Calculated properties

Crystal	Symmetry	Theory	Average high-frequency dielectric constant	Directionally averaged long-wavelength refractive index
B2MgS2Se2	Cm	r2SCAN+D3(BJ)-ATM	5.473	2.339